Sr9Al8SnSi18 (space group C2/m), close pair by r2SCAN → average DOS within approximately ±0.4 eV of the Fermi level 0.187 states/eV per atom, pair interaction energy (negative = attractive) 0.064 eV